DFT results

1. Cd7S4Se3 (#146), Zn atom occupying a Cd lattice site (ZnCd) (site 3 of 3), 1 in every 14 substituted: r2SCAN unit-cell edge length a 10.43 angstrom, length of lattice vector c 9.618 angstrom, lattice volume change on a per-atom basis 0.049 %
2. Ti5V7 (#164): r2SCAN unit-cell edge length a 5.029 angstrom, length of lattice vector c 8.222 angstrom, volumetric mass density 5.495 g/cm^3, average distance from each atom to its closest neighbor 2.600 angstrom, shortest interatomic distance d_min 2.414 angstrom
3. FrTlCl3 (#148): PBEsol unit-cell edge length a 7.895 angstrom, length of lattice vector c 18.75 angstrom
4. Mo3VS2Se6 (#6): r2SCAN+D3(BJ) unit-cell edge length a 5.669 angstrom, b lattice parameter 3.269 angstrom, length of lattice vector c 12.68 angstrom, volumetric mass density 6.194 g/cm^3, average distance from each atom to its closest neighbor 2.463 angstrom, lattice parameter β (conventional cell) 90.03 degrees
5. Y2ScInN4 (#12): r2SCAN unit-cell edge length a 22.01 angstrom, b lattice parameter 3.364 angstrom, length of lattice vector c 5.795 angstrom
6. hcp nickel: r2SCAN unit-cell edge length a 2.448 angstrom, length of lattice vector c 4.070 angstrom, volumetric mass density 9.225 g/cm^3, average distance from each atom to its closest neighbor 2.448 angstrom, mean separation ⟨d⟩ between nickel and its 12 closest neighbors 2.463 angstrom [experiment: a = 2.5, c = 4.09 Å (α, hcp); Ni (fcc, Fm-3m): density 8.9 g/cm³ (298 K)]
7. Y8Si5As (#82): r2SCAN unit-cell edge length a 8.776 angstrom, length of lattice vector c 8.782 angstrom
8. Ni3Si (Pm-3m): r2SCAN unit-cell edge length a 3.464 angstrom [experiment: a = 3.507 Å (Cu3Au type)]
9. MnHfF6 (R-3), Nb substituting for Hf, 1 in 4: r2SCAN (remark: doubtful: the cells may differ in a second way, such as a distortion that only some of them made, so their differences needn't come from the stated change) unit-cell edge length a 5.591 angstrom, length of lattice vector c 14.12 angstrom, lattice volume change on a per-atom basis -7.496 %
10. yuanjiangite (AuSn): r2SCAN unit-cell edge length a 4.358 angstrom, length of lattice vector c 5.593 angstrom [experiment: a = 4.31, c = 5.51 Å (NiAs type)]
11. trizinc diantimonide (Zn3Sb2) (#2): PBEsol unit-cell edge length a 4.404 angstrom, b lattice parameter 7.554 angstrom, length of lattice vector c 8.496 angstrom, volumetric mass density 6.001 g/cm^3, average distance from each atom to its closest neighbor 2.563 angstrom, shortest interatomic distance d_min 2.534 angstrom [experiment: Zn3Sb2 (phase not stated): density 6.3 g/cm³]
12. Ru2B3 (P63/mmc), Pd substituting for Ru, 6.25% Pd: r2SCAN unit-cell edge length a 2.923 angstrom, length of lattice vector c 12.73 angstrom, average nearest-neighbor distance at the 7-coordinate dopant site 2.230 angstrom, lattice volume change on a per-atom basis 0.726 %
13. Ti4CuZn (#123): r2SCAN unit-cell edge length a 2.950 angstrom, length of lattice vector c 10.78 angstrom, volumetric mass density 5.670 g/cm^3, average distance from each atom to its closest neighbor 2.723 angstrom, shortest interatomic distance d_min 2.692 angstrom
14. AgAl (#166), Ga atom occupying an Al lattice site (GaAl) (next to 3 Ag and 9 Al), 1 in every 16 substituted: r2SCAN unit-cell edge length a 2.932 angstrom, length of lattice vector c 53.26 angstrom, average nearest-neighbor distance at the 12-coordinate dopant site 2.855 angstrom, lattice volume change on a per-atom basis 0.122 %
15. Sc4IrCo2 (#166), Zn atom occupying a Co lattice site (ZnCo), 1 in every 8 substituted: r2SCAN unit-cell edge length a 4.445 angstrom, length of lattice vector c 21.64 angstrom, average nearest-neighbor distance at the 11-coordinate dopant site 2.891 angstrom, lattice volume change on a per-atom basis 1.651 %
16. Co21B6Ge2 (#225), Cu atom occupying a Co lattice site (CuCo) (next to 12 Co), 1 in every 21 substituted: PBEsol unit-cell edge length a 10.31 angstrom, average nearest-neighbor distance at the 12-coordinate dopant site 2.463 angstrom, lattice volume change on a per-atom basis 0.225 %
17. Pd5ZnSe (#123), Cl atom occupying a Se lattice site (ClSe), 1 in every 4 substituted: r2SCAN unit-cell edge length a 3.950 angstrom, length of lattice vector c 7.046 angstrom, average nearest-neighbor distance at the 8-coordinate dopant site 2.592 angstrom, lattice volume change on a per-atom basis 0.453 %
18. CaTiGe2O7 (#5): r2SCAN unit-cell edge length a 6.869 angstrom, b lattice parameter 8.440 angstrom, length of lattice vector c 4.776 angstrom
19. GaAl3P2As2 (#160): r2SCAN unit-cell edge length a 3.940 angstrom, length of lattice vector c 38.64 angstrom
20. lithium trivanadate (LiV3O8) (#11), Ge atom occupying a vanadium lattice site (Ge_V) (5-fold site), 1 in every 12 substituted: HSE06 unit-cell edge length a 6.747 angstrom, b lattice parameter 3.553 angstrom, length of lattice vector c 11.81 angstrom, average nearest-neighbor distance at the 5-coordinate dopant site 1.830 angstrom, lattice volume change on a per-atom basis 0.143 %
21. WCu4Al3, film with its surfaces parallel to the (110) planes, roughly 8 angstroms thick: PBEsol unit-cell edge length a 3.937 angstrom, b lattice parameter 13.33 angstrom, average distance from each atom to its closest neighbor 2.501 angstrom, thickness d from the bottommost to the topmost atom 6.311 angstrom
22. V5Mn6Al (#71): r2SCAN (remark: doubtful) unit-cell edge length a 4.223 angstrom, b lattice parameter 5.973 angstrom, length of lattice vector c 12.67 angstrom
23. Pt4S2Se3Te3 (Pm): r2SCAN+D3(BJ) unit-cell edge length a 5.166 angstrom, b lattice parameter 3.817 angstrom, length of lattice vector c 13.17 angstrom, lattice parameter β (conventional cell) 90.56 degrees
24. Hf2Ru6B (Fm-3m), Cl substituting for B, 1 in 4: r2SCAN unit-cell edge length a 8.044 angstrom, average nearest-neighbor distance at the 6-coordinate dopant site 2.184 angstrom, lattice volume change on a per-atom basis 1.643 %
25. YCuS2 (#14), Ba atom occupying an Y lattice site (BaY), 1 in every 8 substituted: r2SCAN unit-cell edge length a 6.458 angstrom, b lattice parameter 7.054 angstrom, length of lattice vector c 6.815 angstrom, average nearest-neighbor distance at the 11-coordinate dopant site 3.175 angstrom, lattice volume change on a per-atom basis 3.546 %
26. PuPt5 (F-43m), Pd substituting for Pt (6-fold site), 1 in 20: PBEsol (remark: not the ground state) unit-cell edge length a 7.412 angstrom, average nearest-neighbor distance at the 6-coordinate dopant site 2.620 angstrom, lattice volume change on a per-atom basis -0.161 %
27. copper peroxide (CuO2) (#166): r2SCAN+D3(BJ) unit-cell edge length a 2.903 angstrom, length of lattice vector c 11.93 angstrom, volumetric mass density 5.468 g/cm^3, average distance from each atom to its closest neighbor 1.919 angstrom, average spacing between adjacent layers 3.976 angstrom
28. Yb3Si5 (#157), Ga atom occupying a Si lattice site (GaSi) (3-fold site), 1 in every 15 substituted: r2SCAN unit-cell edge length a 6.716 angstrom, length of lattice vector c 4.113 angstrom, average nearest-neighbor distance at the 3-coordinate dopant site 2.415 angstrom, lattice volume change on a per-atom basis 1.746 %
29. gadolinium niobate (GdNbO4) (#15), H atom occupying an O lattice site (HO) (4-fold site), 3.12% H-doped: PBEsol unit-cell edge length a 7.037 angstrom, b lattice parameter 11.03 angstrom, length of lattice vector c 5.075 angstrom, average distance from the dopant atom to the nearest neighboring atom 1.905 angstrom, lattice volume change on a per-atom basis -0.032 %
30. 4H-silicon carbide, Ni atom occupying a Si lattice site (NiSi) (site 2 of 2), 1 in every 16 substituted: r2SCAN unit-cell edge length a 3.077 angstrom, length of lattice vector c 10.12 angstrom, average nearest-neighbor distance at the 4-coordinate dopant site 1.959 angstrom, lattice volume change on a per-atom basis 0.471 %
31. SrCaRu2O6 (#38), Cl atom occupying an O lattice site (ClO) (site 2 of 4), 1 in every 18 substituted: r2SCAN unit-cell edge length a 7.552 angstrom, b lattice parameter 3.186 angstrom, length of lattice vector c 10.03 angstrom, average nearest-neighbor distance at the 2-coordinate dopant site 2.251 angstrom, lattice volume change on a per-atom basis 4.473 %
32. sodium peroxide (NaO) (#71): HSE06 unit-cell edge length a 3.577 angstrom, b lattice parameter 4.846 angstrom, length of lattice vector c 6.037 angstrom, volumetric mass density 2.474 g/cm^3, average distance from each atom to its closest neighbor 1.919 angstrom, shortest interatomic distance d_min 1.494 angstrom [experiment: NaO (hexagonal, P-62m): density 2.6 g/cm³]